* Ti2HfBa3O9 in Pmm2, potassium atom occupying a barium lattice site (site 1 of 2), 1-in-6 replacement: vdW-DF (remark: doubtful: it includes the strain energy of another functional's geometry) energy of substitution 4.13 eV
* InRuZrMg(110) surface in P4mm, t_film = 9.3 Å: PBEsol calculated VBM–CBM gap 0.00 eV
* PtK2S2(010) surface in Immm, t_film = 10.3 Å: HSE06@PBE calculated direct band gap 1.940 eV
* Ga2CO(11-20) surface in P3m1, t_film = 10.0 Å: BLYP E_vac − EF 4.58 eV
* Pb2Sn2S3O, sheet: PBE calculated VBM–CBM gap 1.76 eV
* ZrSiC2 in P63mc: PBEsol a 3.286 Å, lattice parameter c 11.24 Å, mass density 4.531 g cm⁻³, mean nearest-neighbour distance 1.971 Å, separation of the closest pair of atoms 1.898 Å
* Bi2YSbS6 in Cm, ultrathin sheet, 1L: r2SCAN+rVV10 (remark: doubtful) conduction band minimum below the vacuum level 4.78 eV
* Rb2SiBrI5(100) surface in I4mm, t_film = 3.9 Å: r²SCAN E_vac − E_VBM 5.83 eV
* Nb2Ta2HfC5 in Imm2: PBEsol G_VRH 223.3 GPa, VRH Young's modulus 541.7 GPa, VRH Poisson's ratio 0.213, vL (polycrystal) 7.247 km/s, isotropic aggregate VS 4.376 km/s, Debye temperature from elastic wave velocities 643.8 K
* Co2P in Pnma: PBE+rVV10L (remark: doubtful) DOS within ~0.4 eV of EF 0.928 states/eV per atom
* Heusler InCu2Lu(110) surface in Fm-3m, t_film = 9.3 Å: PET-OMat-S (machine-learned potential) γ_surf 1.16 J m⁻²
* Al4In2Ga2Te3Se5 in Pm: PBE+D3(BJ) hole effective mass (harmonic mean over directions) 0.271 m_e, formation energy referenced to the Pm phases of In6Ga2Te3Se5 and Al6Ga2Te3Se5 -8.188 meV atom⁻¹
* Na4OBr2 in I4/mmm, P substituting for O, 1 in 5: PBE energy of substitution 5.44 eV
* ZrMoTe4 in P21/m, Ta substituting for Zr, 25% Ta: PBEsol DOS within ~0.4 eV of EF 0.451 states/eV per atom
* HfPtS2Te2, sheet: rev-vdW-DF2 calculated VBM–CBM gap 0.00 eV
* Pd8PI in P-4: PBE volume 16.6 Å^3/atom
* Ge2SSe in Pmc2_1, ultrathin sheet, 1L: LDA conduction band minimum below the vacuum level 3.53 eV
* Cd4BeSe2Te3(010) surface in Cm, t_film = 4.3 Å: r²SCAN γ_surf 0.24 J m⁻²
* ZnBe3O4(110) surface in Amm2, t_film = 6.4 Å: PBEsol conduction band minimum below the vacuum level 3.59 eV
* HfTi2 in C2/m, (100) surface, 21.2 Å film: LDA DOS within ~0.2 eV of EF 1.284 states/eV per atom
* L10 FeNi(110) surface, t_film = 8.8 Å: RPBE (remark: doubtful: it includes the strain energy of another functional's geometry) γ_surf 2.42 J m⁻²
* GaIn5S6, germanium atom occupying an indium lattice site (site 2 of 3) in a sheet, 1-in-15 replacement: PBEsol a 6.585 Å, z_max − z_min of the atomic positions 5.077 Å, mean dopant-site bond length (CN = 4) 2.460 Å, areal strain based on area per atom 0.195 %
* Ag2Mg(001) surface in Immm, t_film = 13.3 Å: PBE+SOC E_vac − EF 3.91 eV
* ZrO2 in P42/nmc, (101) surface, 5.9 Å film: LDA (remark: doubtful: it includes the strain energy of another functional's geometry) γ_surf 1.47 J m⁻²; vs expt.: ZrO2 (tetragonal, P42/nmc): mean surface energy 0.9 J/m² (powder, nanostructure, surface enthalpy, nanocrystalline, area from XRD crystallite size, oxide melt solution calorimetry)